DFT results

Crystal; Symmetry; Method; Remark; Calculated absorption onset relative to the band gap [eV]; Direct-transition absorption onset at α = 10 × 10⁴ cm⁻¹ [eV]; Direct optical absorption coefficient α at λ = 589 nm [per μm]; Theoretical maximum power conversion efficiency of a 0.5 μm thick solar cell from direct absorption [%]
BaCa₄Cu₂N₄; P4/ncc, #130; r²SCAN shifted to the HSE06 gap; -; 0.36; 2.42; 3.8; 23.4
Ag₂LiS₄V; I4̄2m, #121; r²SCAN shifted to the HSE06 gap; -; 0.44; 2.00; 14; 20.1
BiCsSSe; R3m, #160; r²SCAN+rVV10 shifted to the HSE06 gap; -; 0.66; 2.71; 0.00; 11.3
TaBr2Cl2; Immm; r²SCAN+rVV10 shifted to the HSE06 gap; -; 0.66; 3.70; 0.00; 7.8
Ca₃Ce₂P₆Th; C2/m, #12; r²SCAN+rVV10 shifted to the HSE06 gap; -; 0.40; 1.58; 52; 21.6
B₄HoW; Pbam, #55; r²SCAN shifted to the HSE06 gap; 4f levels left out; 0.19; 0.95; 56; 9.0
IrRhSn₂Ta₂; Pm, #6; r²SCAN shifted to the HSE06 gap; -; 0.60; 2.41; 0.18; 13.6
BrNPa; R3̄m, #166; r²SCAN+rVV10 shifted to the HSE06 gap; -; 0.09; 0.91; 18; 24.2